Computed values

crystal, symmetry, system, functional, remark, result
solid ZnO, P63mc, etch reaction ZnO(s) + 2 HCl(g) + 2 PMe3(g) → ZnCl2(PMe3)2(g) + H2O(g), rev-vdW-DF2//r²SCAN+rVV10, only r2SCAN+rVV10 has a lab check's verdict, overall reaction energy per atom removed -2.03 eV
N on O's site in amorphous In-Ga oxide (In:Ga = 1:2), -, "at an O site originally bonded to Ga at 1.93 Å, Ga at 1.95 Å, Ga at 1.97 Å, In at 2.15 Å, Fermi level at the conduction band minimum, against ½N2 and ½O2", DFT-r2SCAN, "a learned potential made the glass; not checked against measurements, and a related check on crystals missed; one site in one model; may include the glass's own relaxation", formation energy (charge -1) 4.15 eV
"In-Ga-Zn oxide (amorphous, 1:1:4 metal atomic ratio)", -, "O atom (bonded to 4 Zn; 2.90 Å from the defect) at an O vacancy (charge +2; the missing O was bonded to 1 In and 3 Zn; nearest metals Zn at 2.4 Å, Zn at 2.4 Å, Zn at 2.4 Å, In at 2.6 Å and Zn at 3.1 Å)", HSE06 on r²SCAN geometries, such values missed their lab check; a learned potential made the glass; includes a lasting rearrangement of the glass, quadrupole coupling C_Q of ¹⁷O 4.06 MHz
gas-phase reaction SiH2(NEt2)2 + NH3 → SiH(NH2)(NEt2)2 + H2, -, -, ωB97M(2)//PBE0-D3(BJ), -, reaction enthalpy at 298 K -57.0 kJ/mol
single interstitial K atom in a-MgAl2O4, -, "defect charge +1, EF at mid-gap, mean over cells (lowest-energy site in each)", r²SCAN+rVV10 on r²SCAN geometries, not checked against measurements; a learned potential made the glass, solution energy (against bulk K) -1.37 eV; solution energy (against a free K atom) -2.29 eV
beta-Si3N4, -, "O_{i}, charge -1, spin 1/2, about Cs symmetry, nucleus: Si with 1 O at 1.76 Å and 4 N at 1.77 to 1.92 Å, 1.76 Å from the atom with the most spin", DFT-HSE06, this charge is never the stable one, net spin on the atom (in its Voronoi cell) -0.011 electrons; net s spin on the atom (in its PAW sphere) -0.003 electrons; net p spin on the atom (in its PAW sphere) -0.007 electrons; net d spin on the atom (in its PAW sphere) -0.001 electrons
"calcium and zirconium co-doped GaN, rocksalt phase, at 8.33% and 8.33% of the cation sites, respectively", -, "0 GPa, Ga40Ca4Zr4N48 quasirandom supercell, single configuration", DFT (LDA), not checked against measurements, lattice constant a 4.340 Å
one Y atom on free-standing monolayer h-BN with a four-atom hole (one N and its three neighbours) whose 6 rim atoms are replaced by O, -, -, RPBE on r²SCAN+rVV10 geometries, not checked against measurements; leaving the opening costs more, barrier to pass through the sheet from where it lands 0.25 eV
"slab model of the tetragonal Hf0.5Zr0.5O2 (110) surface (P42/nmc, free-standing, 2 cation layers)", -, "hkl for a 3.6 × 3.6 × 5.2 Å cell, Hf/Zr planes alternating, 2 × (O → 2 F) per face per 26 Å²", r²SCAN on r²SCAN+rVV10 geometries, not checked against measurements, energy of the crystal that it was cut from relative to the bulk monoclinic (P21/c) phase 114.1 meV per cation
surface reaction Mo(CO)6(ads) + O(ads) → Mo(CO)5(ads) + CO2(ads) on Mo(111), -, -, r²SCAN+rVV10//rev-vdW-DF2, this method puts whole depositions too far uphill, reaction energy (each species adsorbed separately) -0.64 eV
an isolated pair of neutral Cl and K atoms, -, "lowest electronic state found, spin-unrestricted", scalar-relativistic MP2, unlike r2SCAN's, net number of unpaired spins (0.7 Å apart) 2; net number of unpaired spins (1 Å apart) 0.00
amorphous In-Ga-Zn oxide (In:Ga:Zn = 1:1:2), -, "O atom (bonded to 2 In and 1 Ga at 1.84 to 2.22 Å), defect-free, quenched sample 4", r²SCAN with semicore states, such values missed their lab check; a learned potential made the glass, quadrupole coupling C_Q of ¹⁷O 4.13 MHz
V_O near the a-Al2O3/a-In3GaZn2O8 interface, -, "2.1 Å into the amorphous Al2O3 from interface 2, total charge +2, reaction: H in the O vacancy + H on a nearby anion → the vacancy + H2", r²SCAN + transition-state theory with a kT/h prefactor, one path at one site in one model; not checked against measurements, log10 of the zero-point-corrected reverse rate per second (at 125 °C) 4.8; log10 of the zero-point-corrected reverse rate per second (at 400 °C) 8.3
[Ni(C5H7NO4)(H2O)3] (solvent: water), -, "octahedral, triplet, ligand bound by 1 amine N and 2 carboxyl O; ligand, in any protonation state: L-glutamate", B3LYP-D4/C-PCM with no outer waters, -, highest harmonic wavenumber 3827 cm-1
the gas-phase dissociative ionization e⁻ + Ru(CO)2(PF3) → Ru(CO)(PF3)⁺ + CO + 2 e⁻, -, -, PBE0-D3(BJ)//ωB97X-D3(BJ), not checked against measurements, thermochemical threshold energy at 0 K 9.10 eV
the gas-phase reaction Te(OMe)2 + H2O → Te(OH)(OMe) + MeOH, -, -, transition-state theory on r²SCAN-D4//PBE0-D3(BJ), not checked against measurements; the barrier from the reactants' complex may be much higher, log10 of the rate per molecule in s⁻¹ under 100 Pa of the co-reactant (200 °C) -2.0; log10 of the rate per molecule in s⁻¹ under 100 Pa of the co-reactant (300 °C) -1.3; log10 of the rate per molecule in s⁻¹ under 100 Pa of the co-reactant (400 °C) -0.7
"*SiO → *O + *Si on TiSi2(111) (C54 phase, Si-terminated)", -, -, optB88-vdW//rev-vdW-DF2, not checked against measurements; the surface itself rearranges, reaction energy (each species adsorbed separately) -0.06 eV
otherwise H-terminated Si(001)-(2×1) with rebonded SB steps, -, "reaction AsH3(g) → AsH2* + H* (dissociative adsorption; AsH2 goes to the Si atom and H to the Ge atom) at two neighbouring rebonded atoms at a step's foot (bare Si and bare Ge), lateral cell area of 4.73 nm²", HSE06-D3(BJ)//r²SCAN+rVV10, not checked against measurements, adsorption energy before reaction (negative if bound) -1.08 eV; reaction energy (from the separated reactants to the product) -2.55 eV
wurtzite-structure Zn0.67Mg0.33O with 12.5% cation-site occupancy by aluminum and 6.25% charge-compensating metal-site vacancies, -, "0 GPa, Zn23Mg16Al6O48 quasirandom supercell, single configuration", r²SCAN+rVV10, the same calculation in HSE06 missed its lab check, calculated band gap (counting any defect levels) 1.95 eV
"thermal ALD of Mo3Si on Si-terminated Mo3Si(110) from MoF5, then Si2Cl6, then H2", -, "doses: 10 Pa for 2 s then 100 Pa for 10 s then 100 Pa for 10 s, with 5 s purges", a mean-field microkinetic model on r²SCAN+rVV10//rev-vdW-DF2 (worse than guessing on published processes), "this model missed its lab check; growth from the precursor alone may be false; saturation is unsure, as dense layers rebuild the surface; no growth of Mo3Si; that may be false, as this functional puts deposition too far uphill; a gap in growth may be false, as a full layer can jam in the model", net Mo growth per cycle (300 °C) 0.10 atoms/nm²; net Si growth per cycle (300 °C) 0.00 atoms/nm²; net Mo growth per cycle (400 °C) -0.11 atoms/nm²; net Si growth per cycle (400 °C) -0.037 atoms/nm²
"adsorption system of SiI4 on hydroxylated TiO2(001) (anatase), 4.7 terminal OH nm^-2", -, "adsorbed as the whole molecule, 0.78 per square nanometre", r²SCAN+rVV10, the real surface's reconstruction is left out, "shortest hydrogen bond (O-H···I, from the surface's H to the acceptor) 2.61 Å; largest change in I-Si bond length on adsorption 0.023 Å"
aqueous-phase reaction between Si(CH3)4 and H2O forming CH4 and Si(OH)(CH3)3, -, "undissociated solutes at 1 mol L⁻¹ in pure water, no explicit solvent molecules", LC-ωPBE-D3(BJ)/SMD//B3LYP-D4, checked against only a few measurements, Gibbs energy of reaction at 25 °C -95.4 kJ/mol
interstitial Cl in non-crystalline InGaZnO4, -, "three-coordinate chloride site when q = -1, r(In–Cl) = 2.57, 2.71 and 2.99 Å, EC − EF = 0, ½Cl2 reference state", DD-PBE0, a learned potential made the glass; not checked against measurements; one site in one model, formation energy (charge -1) -1.50 eV
the reaction COOH* → CO* + OH* on Ir(111), -, -, harmonic transition-state theory on optB88-vdW//rev-vdW-DF2, the same calculation in rev-vdW-DF2 missed its lab check on barriers, "log10 of the forward rate constant in s⁻¹ (200 °C) 9.4; log10 of the forward rate constant in s⁻¹ (300 °C) 10.2; log10 of the forward rate constant in s⁻¹ (400 °C) 10.7; log10 of the backward rate constant in s⁻¹ (300 °C, per site at unit coverages) 6.3"
gaseous Co(OH), -, name: hydroxocobalt, binary-encounter-Bethe (BEB) theory on Hartree-Fock orbitals with an ωB97M-V threshold, not checked against measurements; its ionization threshold is unsure; Hartree-Fock's electronic state may differ from DFT's; spin-contaminated, peak total electron-impact ionization cross section 5.14 Å²; electron energy at the peak of the ionization cross section 85 eV
HfO2/SiO2/Si(001) stack with La doping in the dielectric, -, O atom (bonded to 3 Hf at 2.04 to 2.18 Å; 0.9 Å into the amorphous HfO2 from the SiO2/HfO2 interface nearest the channel's upper face) in a stack, HSE06 ΔSCF, atoms' shifts narrowly missed their lab check; one small model of the interface; includes this model's interface dipole, core-level O 1s binding-energy shift (relative to the mean line inside the amorphous SiO2 on the channel's upper face) -1.75 eV
amorphous indium zinc oxide with an atomic In:Zn ratio of 1:1, -, "O atom (bonded to 3 In and 1 Zn; 3.43 Å from the defect) at an O vacancy (charge +2; the missing O was bonded to 3 In and 2 Zn; nearest metals In at 2.0 Å, In at 2.4 Å, Zn at 2.5 Å, Zn at 2.7 Å and In at 2.7 Å)", DFT-r2SCAN, "not checked against measurements; a learned potential made the glass; without the cell's charged background, about 0.2 eV higher per unit of positive charge; with the core hole its sign may differ", initial-state O 1s binding-energy shift (relative to its element's mean in the defect-free film) 0.36 eV; initial-state O 1s binding-energy shift (relative to the same atom without the defect) -0.13 eV
β-Ga2O3, C2/m, "Ni on Ga's site, octahedral Ga site, charge -1, 2 unpaired electrons, no free-carrier scattering, averaged over directions", r²SCAN + T-matrix and Boltzmann transport, this method missed its lab check on dopants that give free carriers; the defect's scattering is probably a little low; leaves out scattering by the defect's spin or reorientation, threshold defect concentration (lowering the lattice thermal conductivity at 300 K by 10%) 4e+20 cm⁻³
"In-Ga-Zn oxide (amorphous, 4:1:1 metal atomic ratio)", -, "O atom (bonded to 2 In and 1 Ga; to 2 In, 1 Ga and 1 Zn without the defect; 3.39 Å from the defect) at an O vacancy holding one H (charge +1; as H on metal; the missing O was bonded to 3 In and 1 Ga; nearest metals In at 2.2 Å, In at 2.3 Å, Zn at 2.8 Å, In at 2.8 Å and Ga at 3.3 Å)", LAK on r²SCAN geometries, such values missed their lab check; a learned potential made the glass, quadrupole coupling C_Q of ¹⁷O 3.74 MHz
amorphous indium gallium oxide with an atomic In:Ga ratio of 3:1, -, "O atom (bonded to 4 In; 3.71 Å from the defect) at an O vacancy (charge +2; the missing O was bonded to 2 In and 1 Ga; nearest metals In at 2.1 Å, Ga at 2.4 Å, In at 2.8 Å, In at 3.1 Å and In at 3.5 Å)", DFT-r2SCAN, "not checked against measurements; a learned potential made the glass; includes a lasting rearrangement of the glass; without the cell's charged background, about 0.2 eV higher per unit of positive charge; with the core hole its sign may differ", initial-state O 1s binding-energy shift (relative to its element's mean in the defect-free film) -0.07 eV; initial-state O 1s binding-energy shift (relative to the same atom without the defect) 0.06 eV
GaN, -, "Ga_{N}, ground-state structure at each charge state q", DD-r²SCAN, not checked against measurements, "relaxation volume (charge +1, Fermi level at the valence band top) 17.6 Å³; relaxation volume (charge +1, Fermi level at the conduction band bottom) 23.6 Å³; slope of the formation energy with tensile biaxial strain in the (001) plane (charge +1, Fermi level at the valence band top) -364 meV/%; slope of the formation energy with tensile strain under uniaxial stress along [100] (charge +1, Fermi level at the valence band top) -122 meV/%"
Ge, -, "v_{Ge}, net spin moment: 2 μB for charge -2, 1 μB for charge -3", DFT-r2SCAN, "the spin is unsure; one charge would lose its carrier to a band; the carrier changes its orbital on the way; depends on the cell's size; such barriers missed their lab check, and real ones can be far lower", classical capture barrier from the configuration-coordinate curves (electron capture at charge -2) 0.03 eV; Marcus capture barrier (electron capture at charge -2) 0.03 eV; Marcus capture barrier (hole capture at charge -3) 1.38 eV